Calculated properties

underdense amorphous InGaZnO4 of density 5.24 g/cm³, O atom (of a hydroxyl; neighbours Zn at 2.12 Å (which has 4 O), In at 2.25 Å (5 O), In at 2.40 Å (6 O); H at 0.970 Å; 0.97 Å from the defect) at interstitial H (charge +1; as a hydroxyl; nearest metals In at 2.8 Å, Zn at 2.9 Å, In at 3.0 Å, Zn at 3.0 Å and In at 3.1 Å), spectrum broadened by 1 eV, photon energies calibrated using the experimental ZnO peak / r2SCAN with a full core hole (remark: not checked against measurements; a learned potential made the glass; includes a lasting rearrangement of the glass) / X-ray absorption cross-section σ at O K-edge peak 1 of 3: 1.12 Mb / absolute height of the 2nd of 3 peaks in the oxygen K-edge absorption spectrum: 1.11 Mb / O K-edge absorption cross section at the 3rd of 3 peaks: 0.52 Mb